First-principles data

Within transition-state theory on rev-vdW-DF2//r²SCAN+rVV10 (no better than guessing on published processes), the initial uptake of Hf(NO3)4 with no inhibitor on clean (111) surface of copper in comparison with amorphous HfO<sub>2</sub> bearing 6.7 OH per square nanometer (precursor at 10 Pa) (remark: this method missed its lab check on sticking probabilities; first steps on ideal surfaces, not a film's selectivity; one patch of a glass that a learned potential made; this approach missed its lab check on selectivity; uptake on Cu(111) may be too high; uptake on HfO2 may be too high) is found to have a log10 of the uptake rate on Cu(111) over that on HfO2 (150 °C) of 0.0, a log10 of the uptake rate on Cu(111) over that on HfO2 (250 °C) of 0.0 and a log10 of the uptake rate on Cu(111) over that on HfO2 (350 °C) of 0.1.